Calculations on a dangling bond on an O atom bonded to two Al, near the interface between amorphous Al2O3 and 1L MoS2 (at a depth of 2.0 Å in amorphous Al2O3 from interface 2) with HISS (remark: one site in one model; shallow levels aren't counted; the defect moves or rebonds away from this site) yield a most stable charge state for E_F at the valence band maximum of monolayer MoS2 of 1 e and a most stable charge state for E_F at the CBM of single-layer MoS2 of -1 e.
Calculations on an O dangling bond on an O with a single Hf neighbor near the interface of amorphous HfO2 on single-layer MoS2 (at a depth of 2.0 Å in amorphous HfO2 from interface 1) with HISS (remark: one site in one model; shallow levels aren't counted) yield a most stable charge state for E_F at the valence band maximum of monolayer MoS2 of 1 e and a most stable charge state for E_F at the CBM of single-layer MoS2 of -1 e.